Computed values

At the r2SCAN meta-GGA level, one Cl atom replacing one O atom in a-InGaZnO₄ at a reduced density of 4.75 g/cm³ (charge +1, as a chloride ion, with Cl bonded to Zn at 2.45 Å, In at 2.61 Å, Zn at 2.63 Å, Zn at 2.82 Å) (remark: a learned potential made the glass) shows a wavenumber of the highest harmonic normal mode of the defect in a frozen host of 259 1/cm and a q_Bader of that Cl of -0.67 e.